| formula | space group | functional | imaginary part of the dielectric constant due to interband transitions at 0.5 eV | imaginary part of the dielectric constant due to interband transitions at 0.75 eV | imaginary part of the dielectric constant due to interband transitions at 1 eV | imaginary part of the dielectric constant due to interband transitions at 1.25 eV | imaginary part of the dielectric constant due to interband transitions at 1.5 eV | imaginary part of the dielectric constant due to interband transitions at 2 eV |
|---|---|---|---|---|---|---|---|---|
| BaMg2 | P63/mmc | DFT (r2SCAN) | 75 | 63 | 43 | 30 | 19 | 9.0 |